First-principles data

We ran r2SCAN+rVV10 on SiH2(NHtBu)2 adsorbed on bare Cu2O(111) (coverage 0.81 per nm², intact) (remark: at best metastable, as a reacted form is lower in r2SCAN+rVV10) and found that its shortest bond from adsorbate N to surface Cu is 2.00 Å, its shortest hydrogen bond (N-H···O, from the adsorbate's H to the acceptor) is 1.86 Å, its largest change in Si-N bond length on adsorption is 0.078 Å, its largest change in C-N bond length on adsorption is 0.059 Å and its largest change in N-H bond length on adsorption is 0.018 Å.